Simulation summary

Compound, Symmetry, Theory, Result
Hf2Rh2SbAs, "Pm, No. 6", r²SCAN, valence-band separation Ev1 − Ev2 0.00 eV
SrIn2UBr8, "P-1, No. 2", r2SCAN+U, m*e (∥ layers) 42 m0; density-of-states mass of conduction electrons 9.9 m0; Nc at room temperature 7.9e+20 cm⁻³; energy distance to the next-lowest conduction band with the same spin orientation 0.11 eV; energy offset to the CBM of the other spin channel 0.99 eV; hole effective mass 4.3 m0
K2Sc2Sb2S, "I4/mmm, No. 139", r2SCAN+rVV10, spectral position of the reflectivity minimum 670 nm; dip reflectance 30 %
KGdSe4, "P4/nbm, No. 125", r2SCAN+rVV10, shortest Se–Se distance 2.40 Å; shortest Gd–Se bond length 2.99 Å; shortest K–Se bond length 3.39 Å
BaPd2Ge2, "I4/mmm, No. 139", r²SCAN, 5p-projected electron count per Ba site in the occupied bands 6.0; DOS-weighted average of E − EF over occupied Ba 5p states -13.66 eV; 4d-projected electron count per Pd site in the occupied bands 9.3; DOS-weighted average of E − EF over occupied Pd 4d states -3.54 eV; 4s-projected electron count per Ge site in the occupied bands 1.6; DOS-weighted average of E − EF over occupied Ge 4s states -8.61 eV
K6NbAs3O, "P213, No. 198", r2SCAN+rVV10, shortest Nb–O bond length 1.82 Å; shortest Nb–As bond length 2.51 Å; shortest K–O bond length 2.69 Å; shortest K–As bond length 3.17 Å; shortest K–K distance 3.29 Å
RuBr3, "P63/mcm, No. 193", r2SCAN+rVV10, "abs. cross section per particle volume (small sphere in water, 400–700 nm) 12 μm²/μm³; abs. cross section per particle volume (small sphere in water, 700–1350 nm) 6.1 μm²/μm³"
Cs2KAg2F7, "I4/mmm, No. 139", r²SCAN, 5p-projected electron count per Cs site in the occupied bands 5.9; DOS-weighted average of E − EF over occupied Cs 5p states -6.99 eV; 3p-projected electron count per K site in the occupied bands 6.0; DOS-weighted average of E − EF over occupied K 3p states -12.17 eV; 4d-projected electron count per Ag site in the occupied bands 9.4; DOS-weighted average of E − EF over occupied Ag 4d states -2.85 eV